[HISS] vacant O site with H and F introduced, near the interface of amorphous Al2O3 on amorphous InGaZnO4, 2.4 Å into the amorphous InGaZnO4 from interface 1 (remark: one site in one model; a nearby site is lower; a lower state of another sort isn't counted; a lower structure may be missing; not checked against measurements): passivation reaction energy (negative if exothermic) exchanging atoms with H2 molecules and F2 molecules (Fermi level at mid-gap of amorphous InGaZnO4) = -5.97 eV, passivation reaction energy (negative if exothermic) from HF (Fermi level at mid-gap of amorphous InGaZnO4) = -2.93 eV